Calculated properties

| Crystal | Space group | Theory | Volume [Å³ per atom] |
|---|---|---|---|
| tetragonal AuBaSiZn₂ | I4mm, no. 107 | GGA-PBEsol | 21 |
| tetragonal MgNiP | P4/nmm, no. 129 | GGA-PBEsol | 14 |